Simulation summary

r²SCAN gives phosphorus on the nitrogen site in AlMo2N (space group P63/mmc) (25% P) a mean density of states in a window of roughly ±0.4 eV centred on EF of 0.578 states/eV per atom. r²SCAN gives a (001)-oriented surface of WTa6C7 (space group C2/m) (13.9 Å film) an average nearest-neighbor distance ⟨dNN⟩ of 2.116 Å, a distance between the top and bottom atomic planes of the slab of 12.97 Å and a smallest interatomic separation of 2.005 Å. DD-RSH-CAM gives cobalt on the aluminum site in AlRbC2O6 (space group R-3) (1 in 4) (remark: doubtful) a computed largest Eg near the Fermi energy of 7.671 eV. GGA-PBEsol predicts that a neutral phosphorus monovacancy in Hf4GePN2 (space group P-6m2) (32-atom cell) has a mean density of states in a window of roughly ±0.4 eV centred on EF of 0.401 states/eV per atom. HSEsol gives a (010)-oriented surface of TiSi3C4 (space group Cm) (4.7 Å film) an ionization potential (IP) of 5.19 eV. r2SCAN+D3(BJ) predicts that Al2InSb3 (space group Cc) has an average volume per atom of 30.7 Å3/atom. BEEF-vdW predicts that the (001) surface of MgScGa (space group Pnma) (8.3 Å film) has a vacuum work function of 4.07 eV. GGA-PBEsol gives platinum on the indium site in In2Si2O7 (space group Fd-3m) (1 in 8) an energy of substitution of 4.31 eV.